{"compound": "HfS2 (P-3m1) with Cl on 5.56% of the S sites (1.7×10²¹ cm⁻³)", "system": "bulk layered crystal, periodic array of neutral dopants, at the undoped r2SCAN+rVV10 lattice", "method": "r2SCAN on r2SCAN+rVV10 geometries", "remark": "the same calculation in HSE06 missed its lab check", "spin-orbit-induced relative change in m*_opt of the undoped host at equivalent rigid-band electron doping [%]": 0.0}
{"compound": "scandium-doped P6₃mc ZnO with 1.39% substitution on the zinc sublattice (5.9×10²⁰ dopant atoms/cm³)", "system": "regularly spaced neutral dopants, constrained to the pristine r2SCAN cell", "method": "r2SCAN", "remark": "the same calculation in HSE06 missed its lab check", "spin-orbit-induced relative change in m*_opt of the undoped host at equivalent rigid-band electron doping [%]": 0.0}
{"compound": "2H-phase MoTe2 (P63/mmc) with 3.12% V-for-Mo substitution (dopant concentration 4.1×10²⁰ cm⁻³)", "system": "bulk layered structure, superlattice of neutral dopant atoms, dopant-free r2SCAN+rVV10 cell parameters", "method": "r2SCAN on r2SCAN+rVV10 geometries", "remark": "the same calculation in HSE06 missed its lab check", "SOC-induced change in optical effective mass (undoped host, rigid bands, same hole concentration) [%]": -12}
{"compound": "bulk ZnTe (F-43m) in which 1.56% of the tellurium sites are occupied by antimony (impurity density 2.8×10²⁰ cm⁻³)", "system": "periodic doping with neutral atoms, cell held at the pristine r2SCAN+rVV10 size and shape", "method": "r2SCAN", "remark": "the same calculation in HSE06 missed its lab check", "SOC-induced change in optical effective mass (undoped host, rigid bands, same hole concentration) [%]": 6}
{"compound": "3C-SiC (F-43m) at a substitutional B doping level of 7.6×10²⁰/cm³ (1.56% of Si sites)", "system": "regularly spaced neutral dopants, constrained to the pristine r2SCAN cell", "method": "r2SCAN", "remark": "the same calculation in HSE06 missed its lab check", "SOC-induced change in optical effective mass (undoped host, rigid bands, same hole concentration) [%]": 1}
{"compound": "α-Ga2O3 (R-3c) with Zr on 1.56% of the Ga sites (6.5×10²⁰ cm⁻³)", "system": "periodic array of neutral dopants, at the undoped r2SCAN lattice", "method": "r2SCAN", "remark": "the same calculation in HSE06 missed its lab check", "spin-orbit-induced relative change in m*_opt of the undoped host at equivalent rigid-band electron doping [%]": 0.0}
{"compound": "bulk BAs (F-43m) in which 1.56% of the boron sites are occupied by magnesium (impurity density 5.7×10²⁰ cm⁻³)", "system": "regularly spaced neutral dopants, constrained to the pristine r2SCAN cell", "method": "r2SCAN", "remark": "the same calculation in HSE06 missed its lab check", "SOC-induced change in optical effective mass (undoped host, rigid bands, same hole concentration) [%]": 14}
{"compound": "BP (F-43m) with 3.12% of the B atoms replaced by C (1.3×10²¹ cm⁻³)", "system": "regularly spaced neutral dopants, constrained to the pristine r2SCAN cell", "method": "r2SCAN", "remark": "the same calculation in HSE06 missed its lab check", "spin-orbit-induced relative change in m*_opt of the undoped host at equivalent rigid-band electron doping [%]": 0.0}
{"compound": "Zn-doped InAlP2 (P-4m2, 6.25% of In sites substituted, 6.8×10²⁰ cm⁻³)", "system": "ordered alloy, neutral dopants in a periodic supercell, undoped r2SCAN lattice parameters", "method": "r2SCAN", "remark": "the same calculation in HSE06 missed its lab check", "SOC-induced change in optical effective mass (undoped host, rigid bands, same hole concentration) [%]": 3}
{"compound": "bulk CdTe (F-43m) in which 3.12% of the tellurium sites are occupied by bromine (impurity density 4.5×10²⁰ cm⁻³)", "system": "periodic doping with neutral atoms, cell held at the pristine r2SCAN+rVV10 size and shape", "method": "r2SCAN", "remark": "the same calculation in HSE06 missed its lab check", "spin-orbit-induced relative change in m*_opt of the undoped host at equivalent rigid-band electron doping [%]": 0.0}
{"compound": "GaSb (F-43m) with Ge on 3.12% of the Ga sites (5.5×10²⁰ cm⁻³)", "system": "periodic array of neutral dopants, at the undoped r2SCAN+rVV10 lattice", "method": "r2SCAN", "remark": "the same calculation in HSE06 missed its lab check", "spin-orbit-induced relative change in m*_opt of the undoped host at equivalent rigid-band electron doping [%]": 1}
{"compound": "bulk CdTe (F-43m) in which 3.12% of the tellurium sites are occupied by phosphorus (impurity density 4.5×10²⁰ cm⁻³)", "system": "periodic doping with neutral atoms, cell held at the pristine r2SCAN+rVV10 size and shape", "method": "r2SCAN", "remark": "the same calculation in HSE06 missed its lab check", "SOC-induced change in optical effective mass (undoped host, rigid bands, same hole concentration) [%]": 8}